Simulation summary

One impact of a neutral 25 eV Ne atom on F/Si(100) at a coverage of 13.5 atoms/nm² (starting from the clean p(2×2) buckled-dimer surface) (incident at 0° to the surface normal, trajectory 0.72 Å from F (height 1.0 Å above the top) and 1.81 Å from Si (depth 0.2 Å below the top), 0 K slab) was studied in r²SCAN molecular dynamics (remark: one trajectory, not a mean), where its maximum depth d_max of Ne below the topmost host atom (negative above it) equals -0.41 Å, its projectile–F distance of closest approach equals 1.33 Å, its projectile–Si distance of closest approach equals 1.87 Å, its maximum recoil energy of any Si target atom equals 11.23 eV and its maximum recoil energy of any F target atom equals 6.79 eV.